First-principles data

An S atom (in SH; bonded to H, and to 2 Zn of the surface) of reacted H2S (split into SH (on Zn) and H (on O)) on ZnO(101̄0) (wurtzite, clean surface) (adsorption density 0.75 nm⁻²) was studied in PBEsol ΔSCF on r2SCAN+rVV10 geometries (remark: not checked against measurements; other products may be lower), where its ΔBE(S 2p3/2) vs. gas-phase H₂S (reference S bonded to 2 H) equals -2.49 eV.